First-principles data

Crystal & Space group & Theory & Mean interband ε2 from 800 to 2500 nm \\
\hline
La2Ni5B4 & C2/m & r2SCAN meta-GGA & 31 \\
Sc$_2$GeS & R-3m, rhombohedral & r2SCAN meta-GGA & 16 \\